ScZrRuGa(110) slab in P4mm, slab thickness = 4.6 Å | r2SCAN+SOC | calculated band gap: 0.00 eV
Hf3Ge2 in P4/mbm, palladium atom occupying a germanium lattice site, 1/12 substitution | hybrid DFT (HSE06) (remark: doubtful: it includes the strain energy of another functional's geometry) | substitution energy: 1.01 eV
CdHg2Zn3Se6 in Pmm2, neutral mercury vacancy (site 2 of 2), supercell size: 24 atoms | hybrid DFT (HSE06) (remark: doubtful: the run may have ended in a false, metastable or unconverged electronic or spin state) | calculated widest gap near the Fermi level: 1.301 eV | calculated gap between filled and empty levels: 0.000 eV
Rb2LiVCl6 in R-3m, thallium atom occupying a rubidium lattice site (site 1 of 2), 1/8 substitution | r2SCAN+D3(BJ) | density of states within about 0.4 eV of the Fermi level: 0.200 states/eV per atom | spin polarisation near the Fermi level: 100 % | net spin moment of the cell: 8 μB | largest spin moment on one atom: 1.842 μB